First-principles data

Crystal	Space group	Theory	Calculated electronic band gap [eV]	experimental value
La$_2$AlMoO$_6$	P2$_1$/c, No. 14	r2SCAN meta-GGA	1.70	-
AgGaP$_2$Se$_6$	P-31c, No. 163	an optimally tuned hybrid with spin-orbit coupling	1.59	AgGaP2Se6 (α, orthorhombic, Pbca): band gap = 2.6 eV
NaInTe$_2$	I4/mcm, No. 140	HSE06 hybrid DFT	1.34	-
YSI	Pmmn, No. 59	DD-r2SCANH with spin-orbit coupling	4.14	-
AgAu$_3$I$_4$	C2/m, No. 12	HSE06+D3	2.29	-
RbNiPO$_4$	Pna2$_1$, No. 33	r2SCAN+U	3.53	-
KHBPO$_5$	Cc, No. 9	r2SCAN meta-GGA	6.30	-
AlSiCN	P3m1	r2SCAN meta-GGA	3.88	-